DFT results

r2SCAN gives Ca4In5Ga2 (P2/m) a d_NN(Ga–Ga) of 2.58 Å, an In–Ga nearest-neighbor distance of 2.92 Å, a d_NN(In–In) of 2.97 Å and a Ca–Ga nearest-neighbor distance of 3.11 Å. r2SCAN+rVV10 predicts that In3ZrCl7 (Cm) has a Zr–Cl nearest-neighbor distance of 2.46 Å and an In–Cl nearest-neighbor distance of 2.74 Å. r2SCAN+rVV10 predicts that Cs3SbAt (C2/m) has a d_NN(Sb–Sb) of 2.90 Å, a d_NN(Cs–Cs) of 3.65 Å, a Cs–Sb nearest-neighbor distance of 3.84 Å and a Cs–At nearest-neighbor distance of 3.86 Å. r2SCAN+rVV10 gives CsCuRhCl6 (C2) a Cu–Cl nearest-neighbor distance of 2.32 Å, a Rh–Cl nearest-neighbor distance of 2.33 Å and a Cs–Cl nearest-neighbor distance of 3.39 Å. r2SCAN gives AgSnTeS4 (Imma) an Ag–S nearest-neighbor distance of 2.54 Å, a Sn–S nearest-neighbor distance of 2.67 Å and a Te–S nearest-neighbor distance of 2.67 Å. r2SCAN predicts that HoMgIn (P-62m) has a Mg–In nearest-neighbor distance of 2.89 Å and a Ho–In nearest-neighbor distance of 3.21 Å. r2SCAN predicts that Cr2Pd9Te (P4/mmm) has a Cr–Pd nearest-neighbor distance of 2.73 Å, a d_NN(Pd–Pd) of 2.75 Å and a Pd–Te nearest-neighbor distance of 2.79 Å. r2SCAN predicts that Nb2Mn (I4/mmm) has a Nb–Mn nearest-neighbor distance of 2.66 Å. r2SCAN+rVV10 gives C12H14Br2N2PdS (P-1) a H–C nearest-neighbor distance of 1.08 Å, a N–C nearest-neighbor distance of 1.35 Å, a d_NN(C–C) of 1.36 Å, a C–S nearest-neighbor distance of 1.79 Å, a Pd–C nearest-neighbor distance of 1.96 Å and a Pd–Br nearest-neighbor distance of 2.48 Å. r2SCAN gives Fe5Se4 (I4/m) a d_NN(Fe–Fe) of 2.45 Å and a Fe–Se nearest-neighbor distance of 2.49 Å. r2SCAN+rVV10 gives YMgInCl6 (P-31c) a Mg–Cl nearest-neighbor distance of 2.51 Å, an Y–Cl nearest-neighbor distance of 2.64 Å and an In–Cl nearest-neighbor distance of 3.14 Å. r2SCAN gives ThMn12-type YFe12 (I4/mmm) a d_NN(Fe–Fe) of 2.39 Å and an Y–Fe nearest-neighbor distance of 3.04 Å. r2SCAN predicts that SrCa2YS4 (P2/m) has a Ca–S nearest-neighbor distance of 2.81 Å, an Y–S nearest-neighbor distance of 2.81 Å and a Sr–S nearest-neighbor distance of 2.91 Å. r2SCAN predicts that LaBiF6 (Amm2) has a Bi–F nearest-neighbor distance of 2.22 Å and a La–F nearest-neighbor distance of 2.41 Å. r2SCAN+rVV10 gives VP5O15 (P2_1/m) a P–O nearest-neighbor distance of 1.45 Å and a V–O nearest-neighbor distance of 1.82 Å. r2SCAN gives Sr2Pd3CuSi2 (P3m1) a Pd–Si nearest-neighbor distance of 2.48 Å, a Cu–Si nearest-neighbor distance of 2.49 Å, a Sr–Cu nearest-neighbor distance of 3.05 Å and a Sr–Pd nearest-neighbor distance of 3.06 Å. r2SCAN predicts that Ti6MoCu (I4/mmm) has a Ti–Cu nearest-neighbor distance of 2.68 Å, a Ti–Mo nearest-neighbor distance of 2.68 Å and a d_NN(Ti–Ti) of 2.82 Å. r2SCAN gives TiSnSe2 (P6_3/mmc) a Ti–Se nearest-neighbor distance of 2.57 Å and a Sn–Se nearest-neighbor distance of 2.93 Å. r2SCAN gives CuHg3S4 (Pmn21) a Cu–S nearest-neighbor distance of 2.26 Å and a Hg–S nearest-neighbor distance of 2.55 Å. r2SCAN gives Ba2Ti4O9F2 (C2/m) a Ti–O nearest-neighbor distance of 1.76 Å, a Ti–F nearest-neighbor distance of 2.19 Å and a Ba–F nearest-neighbor distance of 2.62 Å. r2SCAN predicts that CaAgZn2F8 (I-4m2) has a Zn–F nearest-neighbor distance of 1.88 Å, an Ag–F nearest-neighbor distance of 2.20 Å and a Ca–F nearest-neighbor distance of 2.20 Å. r2SCAN predicts that K3Na2HgF9 (P-3m1) has a Hg–F nearest-neighbor distance of 2.08 Å, a Na–F nearest-neighbor distance of 2.16 Å and a K–F nearest-neighbor distance of 2.62 Å. r2SCAN+rVV10 gives Pb2CuO2IBr (Cm) a Cu–O nearest-neighbor distance of 1.89 Å, a Pb–O nearest-neighbor distance of 2.33 Å, a Cu–Br nearest-neighbor distance of 2.78 Å and a Cu–I nearest-neighbor distance of 2.97 Å. r2SCAN+rVV10 predicts that CeTh3Bi4 (Cmmm) has a Th–Bi nearest-neighbor distance of 3.23 Å and a Ce–Bi nearest-neighbor distance of 3.24 Å. r2SCAN gives Y6BiS4 (Cmcm) an Y–S nearest-neighbor distance of 2.69 Å and an Y–Bi nearest-neighbor distance of 3.10 Å. r2SCAN gives Ca4Tl3Sn (P4/mmm) a Ca–Sn nearest-neighbor distance of 3.32 Å and a Ca–Tl nearest-neighbor distance of 3.33 Å. r2SCAN+rVV10 gives Ag2InSnSe4 (Pmn2_1) an In–Se nearest-neighbor distance of 2.59 Å, an Ag–Se nearest-neighbor distance of 2.64 Å and a Sn–Se nearest-neighbor distance of 2.64 Å. r2SCAN gives NpMn2 (Fd-3m) a d_NN(Mn–Mn) of 2.63 Å and a Np–Mn nearest-neighbor distance of 3.09 Å. r2SCAN predicts that Ti3Ni2Zn (P4/mmm) has a Ti–Ni nearest-neighbor distance of 2.57 Å and a Ti–Zn nearest-neighbor distance of 2.72 Å. r2SCAN gives Zr4RuCu3 (P4/mmm) a Zr–Cu nearest-neighbor distance of 2.82 Å and a Zr–Ru nearest-neighbor distance of 2.82 Å. r2SCAN+rVV10 gives K3Cd2Cl7 (I4/mmm) a Cd–Cl nearest-neighbor distance of 2.54 Å and a K–Cl nearest-neighbor distance of 3.04 Å. r2SCAN+rVV10 predicts that PaAt4 (C2/m) has a Pa–At nearest-neighbor distance of 3.02 Å.